| Formula | Symmetry | Functional | Volume per atom [Å^3/atom] |
|---|---|---|---|
| LiTiSe2 | P-3m1 | LDA | 17.0 |
| Sc₅Si₂Te | Cmcm | r2SCAN+rVV10 | 20.4 |